[HSE06] Co2AlGe2 (P-3m1): elastic constant C33 = 405.0 GPa, elastic constant C44 = 57.06 GPa, ν_H = 0.297, longitudinal wave velocity of the polycrystalline aggregate = 5.851 km/s, speed of sound (shear waves, polycrystal) = 3.142 km/s, Θ_D (elastic) = 444.1 K
[PET-OMat-S (machine-learned potential)] Sc3PtGa5 (P-62m): lowest optical phonon frequency at Γ (imaginary shown as negative) = 90.19 cm-1